{"formula": "amorphous In-Ga mixed oxide with a molar In-to-Ga ratio of 1:5", "case": "Ga atom (with a share of the trapped electrons; neighbours O at 1.87, 1.88 and 1.93 Å; nearest metal Ga at 2.41 Å; 3.5 Å from the defect) at interstitial H (charge -1; as a hydroxyl; nearest metals Ga at 2.3 Å, Ga at 2.5 Å, Ga at 2.6 Å, Ga at 2.7 Å and Ga at 2.9 Å)", "xc": "LAK on r2SCAN geometries", "remark": "such values missed their lab check; a learned potential made the glass; metals trap two of the electrons, and in HSE06 such forms are almost never as stable as charge +1; includes a lasting rearrangement of the glass", "quadrupole interaction constant C_Q of the ⁷¹Ga nucleus [MHz]": -21.5, "η (EFG)": 0.62}
{"formula": "Ga2O3 in the amorphous phase", "case": "Ga atom (bonded to 5 O; 3.97 Å from the defect) at interstitial H (charge -1; as H on metal; nearest metals Ga at 1.5 Å, Ga at 2.6 Å, Ga at 3.4 Å, Ga at 3.4 Å and Ga at 3.5 Å)", "xc": "LAK on r2SCAN geometries", "remark": "such values missed their lab check; a learned potential made the glass; usually not the lowest form at this charge; the sign means little, as η is near 1", "quadrupole interaction constant C_Q of the ⁷¹Ga nucleus [MHz]": 6.6}
{"formula": "amorphous Ga-Zn mixed oxide with a molar Ga-to-Zn ratio of 5:1", "case": "Ga atom (bonded to 4 O; 3.11 Å from the defect) at interstitial H (charge -1; as a hydroxyl; nearest metals Ga at 2.3 Å, Ga at 2.4 Å, Ga at 2.4 Å, Zn at 2.7 Å and Ga at 3.1 Å)", "xc": "HSE06 on r2SCAN geometries", "remark": "such values missed their lab check; a learned potential made the glass; metals trap two of the electrons; includes a lasting rearrangement of the glass", "quadrupole interaction constant C_Q of the ⁷¹Ga nucleus [MHz]": -26.1}
{"formula": "amorphous phase of In-Ga-Zn-O with 1:4:1 cation stoichiometry", "case": "Ga atom (bonded to 4 O at 1.80 to 1.87 Å) (the lower in coupling of 2 such), quenched structure 6, no defects", "xc": "LAK on r2SCAN geometries", "remark": "such values missed their lab check; a learned potential made the glass; the sign means little, as η is near 1", "quadrupole interaction constant C_Q of the ⁷¹Ga nucleus [MHz]": 15.9}